Sn3Ge5C2 (Imm2), biaxial ε_∥ = -1.5%, (001) plane by DFT-PBE -> strain energy per atom 3.827 meV atom⁻¹, mean in-plane stress (negative in compression) -1.814 GPa
CoZnO2 (P3m1), biaxial ε_∥ = -2%, (0001) plane by rigid-ion Morse (force field) (remark: not the ground state) -> strain energy per atom 5.395 meV atom⁻¹, mean in-plane stress (negative in compression) -3.802 GPa
WSSe, sheet, -2.4% biaxial strain in its plane by DFT-PBEsol -> strain energy per atom 19.32 meV atom⁻¹, avg. in-plane σ_2D (tension > 0) -4.478 N/m
trimolybdenum phosphide (I-42m), uniaxially strained by -1.5% along [001] by DFT-PBE (remark: doubtful: it includes the strain energy of another functional's geometry) -> strain energy per atom 8.329 meV atom⁻¹
RbYOTe (Pmm2), -2.25% biaxial strain in the (001) plane by DFT-PBE -> strain energy per atom 4.099 meV atom⁻¹, mean in-plane stress (negative in compression) -0.871 GPa
Mg2GeSnO6 (Cc), biaxial ε_∥ = +1%, (100) plane by MACE-MPA-0 (machine-learned potential) -> strain energy per atom 1.179 meV atom⁻¹, mean in-plane stress (negative in compression) 1.407 GPa
Ba2ZrTiO6 (Pmm2), +2% biaxial strain in the (001) plane by PET-MAD-S 1.6 (machine-learned potential) -> strain energy per atom 10.77 meV atom⁻¹, mean in-plane stress (negative in compression) 5.977 GPa
yttrium orthoniobate (P2/c), biaxial ε_∥ = +1%, (010) plane by RPBE -> strain energy per atom 2.168 meV atom⁻¹, mean in-plane stress (negative in compression) 2.643 GPa
MgZnO2 (P-6m2), +1.6% uniaxial strain along [0001] by revPBE+D3(BJ) -> strain energy per atom 1.805 meV atom⁻¹, uniaxial stress (tension positive) 3.253 GPa
Cu2InAlO4 (C2/m), uniaxially strained by +0.8% along [010] by DFT (LDA) -> strain energy per atom 0.340 meV atom⁻¹, uniaxial stress (tension positive) 1.416 GPa
LaPt3B (P6/mmm), -1.6% biaxial strain in the (0001) plane by DFT-PBEsol (remark: doubtful) -> strain energy per atom 5.498 meV atom⁻¹
Zn2GeSiN4 (P21), under biaxial strain of +3% in the (001) plane, other dimensions fixed by MACE-MPA-0 (machine-learned potential) -> strain energy per atom 25.30 meV atom⁻¹, mean in-plane stress (negative in compression) 11.35 GPa
InAlO3 (Imma), biaxial ε_∥ = +2%, (010) plane by DFT-PBE -> strain energy per atom 9.683 meV atom⁻¹, mean in-plane stress (negative in compression) 7.640 GPa
willemite-II trisilicon tetranitride, uniaxially strained by +1.6% along [001] by DFT-PBE -> strain energy per atom 1.833 meV atom⁻¹, uniaxial stress (tension positive) 3.871 GPa
Hf4TaC5 (R-3m), biaxial ε_∥ = -1%, (10-10) plane by PET-OMAD-S (machine-learned potential) -> strain energy per atom 3.881 meV atom⁻¹, mean in-plane stress (negative in compression) -5.262 GPa
NaBiS2 (R-3m), +0.8% biaxial strain in the (0001) plane by DFT (LDA) -> strain energy per atom 0.914 meV atom⁻¹, mean in-plane stress (negative in compression) 0.787 GPa